First-principles data

According to r2SCAN, NiAlGe2 (No. 164) has an E_form of -0.32 eV/atom.
According to r2SCAN, ilmenite-type MgIrO3 (remark: the magnetic order is undecided) has a site magnetic moment (max.) of 0.52 μB, a magnetization of 0.22 T, an absolute DOS spin polarization at EF of 100 % and a lowest energy among non-FM spin configurations, referenced to FM of 1 meV per magnetic atom.
Experimentally, GeS2 (phase not stated) has a density of 3.01 g/cm³ and a cohesive energy of 3.63 eV per atom (heats of formation). At the r2SCAN level, germanium(IV) sulfide (GeS2) (No. 227) shows a calculated density of 3.86 g cm⁻³, a ΔE vs. competing phases of 164 meV atom⁻¹ and a cohesive energy (E_coh) of 3.50 eV/atom.
According to HSE06+D3, CuPI5 (No. 4) has a computed bandgap of 0.00 eV.
According to r2SCAN, Ti2NbSb (No. 131) has a mean atomic volume of 18.0 Å3/atom.
According to r2SCAN, the (02-21) surface of Cs4CI3 (R-3m) has a surface energy γ of 0.14 J/m^2.
At the r2SCAN+rVV10 level, KScTeS (R3m) shows an E_form of -1.73 eV/atom.
At the r2SCAN level, Hf10MnSb5 (I422) shows an E_form of -0.52 eV/atom.
According to r2SCAN, cubic calcium titanium oxide (No. 221) has a net magnetization of 0.00 μB per atom.
According to a learned potential, on a structure that the potential relaxed and DFT didn't, BiAlTe3 (No. 11) has a mean atomic volume of the structure optimised with a machine-learned potential and not with DFT of 33.55 Å3/atom, a MLIP formation energy (MLIP-relaxed structure, no DFT relaxation) of -0.319 eV/atom and a ΔE_MLIP vs. competing phases (MLIP-relaxed, not DFT-relaxed) of 62 meV atom⁻¹.
At the r2SCAN+U level, TiIrF5 (No. 129) shows a mean atomic volume of 12.4 Å3/atom.
At the r2SCAN+rVV10 level, MgAg4Bi2 (No. 147) shows an E_form of -0.02 eV/atom.
According to r2SCAN+rVV10, MgB2C2 (Pnnm) has a mean atomic volume of 9.1 Å3/atom.
According to a learned potential, on a structure that the potential relaxed and DFT didn't, CaMn2SiAs (No. 107) has a mean atomic volume of the structure optimised with a machine-learned potential and not with DFT of 16.79 Å3/atom, a MLIP formation energy (MLIP-relaxed structure, no DFT relaxation) of -0.525 eV/atom and a ΔE_MLIP vs. competing phases (MLIP-relaxed, not DFT-relaxed) of 172 meV atom⁻¹.
According to r2SCAN, Cs3Cu2Br9 (No. 167) has an E(lowest collinear) − E(spin spiral) of 1.8 meV per magnetic atom, a magnitude of the spin-spiral wave vector q of 226 ° per nm and a real-space periodicity of the spiral magnetic order of 16 Å.
According to r2SCAN, Co6Ga5Ge (No. 65) has an E(lowest collinear) − E(spin spiral) of 0.0 meV per magnetic atom, a deviation from collinearity of the nearest mutually rotated spins in the spin spiral of 0.00 ° and a magnitude of the spin-spiral wave vector q of 0 ° per nm.